DFT results

O vacancy with 2 added H atoms near the amorphous Al$_{2}$O$_{3}$/amorphous SiO$_{2}$ interface, z = 1.2 Å into amorphous Al$_{2}$O$_{3}$, with z = 0 at interface 1
functional: DFT-HSE06
remark: one site in one model; includes a wider rearrangement of the stack; an unsure charge correction; a lower structure may be missing; not checked against measurements
binding energy (positive if bound) relative to 2 free H atoms (charge +2 before and after): 4.17 eV
binding energy (positive if bound) relative to 2 free H atoms (Fermi level at mid-gap of amorphous Al2O3): 4.17 eV

clean anatase TiO$_{2}$(001), etch step HBr(g) → Br (on 1 Ti) + H (on 1 O), with the surface's Ti-O parted (HBr splitting its H-Br bond, starting over Ti and O), 1.28 nm^2 surface supercell
functional: ωB97M-V//r2SCAN+rVV10
remark: not checked against measurements; the surface is metastable, as it has a lower form
reaction energy (from the separated reactants to the product): -2.20 eV

SiO2 on 4H-SiC(11-20), Si on C's site (charge +2; 2.6 Å into the 4H-SiC from the interface; nearest its centre are Si at 0.0 Å, C at 1.9 Å and C at 1.9 Å) in a stack
functional: PBEsol on HSE06 geometries
remark: atoms' shifts narrowly missed their lab check; one small model of the interface; includes a wider rearrangement of the stack; atoms move off their sites
initial-state C 1s binding-energy shift caused by the defect (one atom 1.9 Å from the defect's centre, the 3rd highest in value of 3 sorts there): -0.03 eV
initial-state C 1s binding-energy shift caused by the defect (one atom 1.9 Å from the defect's centre, the 2nd highest in value of 3 sorts there): 0.60 eV
initial-state C 1s binding-energy shift caused by the defect (one atom 1.9 Å from the defect's centre, the highest in value of 3 sorts there): 0.85 eV
initial-state Si 2p binding-energy shift caused by the defect (one atom 2.6 Å from the defect's centre): 0.62 eV
initial-state Si 2p binding-energy shift caused by the defect (one atom 2.9 Å from the defect's centre, the lower in value of 2 sorts there): 0.36 eV
initial-state Si 2p binding-energy shift caused by the defect (one atom 2.9 Å from the defect's centre, the higher in value of 2 sorts there): 0.61 eV

alpha-quartz silicon dioxide [P3$_{2}$21, no. 154], Tc$_{Si}$, charge +1, spin 1, about C2 symmetry, nucleus: O with 2 Si at 1.60 to 1.62 Å, 3.98 Å from the atom with the most spin, mean of 2 alike
functional: DD-PBE0 on HSE06 geometries
isotropic ¹⁷O hyperfine coupling a: -0.36 MHz
axial ¹⁷O hyperfine coupling b (A∥ = a + 2b): -0.38 MHz
quadrupole coupling eQVzz/h of ¹⁷O: -5.51 MHz
net spin on the atom (in its Voronoi cell): 0.003 electrons